Simulation summary

[LDA] MgCd2WO6 (R3) (remark: doubtful: it includes the strain energy of another functional's geometry): formation energy per atom = -2.2 eV atom⁻¹
[LDA] In3Al2P3Sb2 (R3m) (remark: doubtful: it includes the strain energy of another functional's geometry): formation energy per atom = -0.2 eV atom⁻¹
[MACE-MPA-0+D3(BJ) (machine-learned potential)] Na2AcLuTe4 (P2/m): formation energy per atom = -1.3 eV atom⁻¹
[PBEsol] Sc3ZnIn3Si2 (P-62m): formation energy per atom = -0.4 eV atom⁻¹
[HSE06] Al6P3As2Sb (P3m1) (remark: doubtful: it includes the strain energy of another functional's geometry): formation energy per atom = -0.6 eV atom⁻¹
[PBEsol] SrAg2P4 (I4/mmm): formation energy per atom = -0.2 eV atom⁻¹
[HSE06] HfZr5As8 (I-4): formation energy per atom = -1.1 eV atom⁻¹
[PET-OMat-S (machine-learned potential)] Sr2Ru4GaGeAs2 (Amm2): formation energy per atom = -0.5 eV atom⁻¹
[PBEsol] KAuS2 (P4/mbm): formation energy per atom = -0.6 eV atom⁻¹
[PBEsol] AlWO4 (Cmmm): formation energy per atom = -2.5 eV atom⁻¹
[PBEsol] Ru3As2P10 (P1): formation energy per atom = -0.5 eV atom⁻¹
[PBEsol] NbTa3Si2 (Fmm2): formation energy per atom = -0.6 eV atom⁻¹